Hf3TiSb2P2 (P3m1, no. 156)
functional: r2SCAN meta-GGA
average imaginary part of the interband relative permittivity (800–2500 nm): 35

ScRu6As4 (P-6m2, no. 187)
functional: r2SCAN meta-GGA
average imaginary part of the interband relative permittivity (800–2500 nm): 36

BaSrIr2N2 (P-4m2, no. 115)
functional: r2SCAN meta-GGA
average imaginary part of the interband relative permittivity (800–2500 nm): 10

Zr2VIr3 (P6_3/mmc, no. 194)
functional: r2SCAN meta-GGA
average imaginary part of the interband relative permittivity (800–2500 nm): 39